Computed values

Task: estimate the GGA-PBEsol result for ordered Ta₀.₅Nb₀.₅N (space group P321, No. 150) (-0.75% uniaxial deformation along [1-100]).
Answer: density of states within about 0.4 eV of the Fermi level 0.121 states/eV per atom, energy relative to the unstrained cell 0.905 meV/atom and uniaxial stress, positive in tension -3.277 GPa

Task: estimate the HSE06@PBE result for HgZnS2 (space group P3m1) (+1% biaxial strain in the (10-10) plane).
Answer: calculated smallest direct gap 1.365 eV